Task: estimate the r2SCAN+rVV10 result for the monoclinic P21/c polymorph of HfO$_2$ doped with yttrium (6.25% of metal sites, each cation plane normal to the polar phase's b axis filled before the adjacent one is started) and compensated by oxygen vacancies (1.56% of oxygen sites) (relaxed lattice, Hf$_{30}$Y$_2$O$_{63}$ simulation cell).
Answer: effective coordination number of yttrium 6.4, mean interatomic distance from Y to its bonded neighbors 2.240 Å, effective coordination number of hafnium 6.6, mean interatomic distance from Hf to its bonded neighbors 2.124 Å, effective coordination number of oxygen 3.4 and mean interatomic distance from O to its bonded neighbors 2.130 Å

Q: What does r2SCAN+rVV10 give for Y-substituted m-phase Hf$_{0.5}$Zr$_{0.5}$O$_2$ (P21/c) with an Y cation fraction of 6.25% and a compensating O-vacancy fraction of 1.56% (film constrained in plane to the (111) net of the polar phase, biaxially strained by +1%, own lowest-energy orientation, alloy modeled by one Hf$_{15}$Zr$_{15}$Y$_2$O$_{63}$ SQS) (remark: the monoclinic phase is strongly distorted)?
A: The effective coordination number of yttrium is 6.5, the mean interatomic distance from Y to its bonded neighbors is 2.295 Å, the effective coordination number of hafnium is 6.1, the mean interatomic distance from Hf to its bonded neighbors is 2.116 Å, the effective coordination number of zirconium is 6.1 and the mean interatomic distance from Zr to its bonded neighbors is 2.131 Å.